| Crystal | System | Theory | Remark | Molecular adsorption energy (negative if bound) [eV] |
|---|---|---|---|---|
| methylated amorphous SiO₂ as a model for SiOCH, with 2.8 Si–CH₃ nm⁻² and 1.4 OH nm⁻² | methanethiol adsorbed, 1.45 nm² cell | ωB97M-V//r2SCAN+rVV10 | not checked against measurements; one patch of a glass that a learned potential made; the slab may have a lower form | -0.54 |